Calculated properties

[r²SCAN+rVV10] Cu(111) (clean surface), surface Cu atom (bonded to 9 Cu, and to C of the adsorbate; 0.1 Å above the adsorbate-free surface's top heavy atom; one of 3 alike) beside intact adsorbed CF, coverage 1.14 per nm²: minimum Cu–Cu bond length = 2.49 Å, maximum bond distance r_max(Cu–Cu) = 2.62 Å, d(Cu–C_ads) = 1.91 Å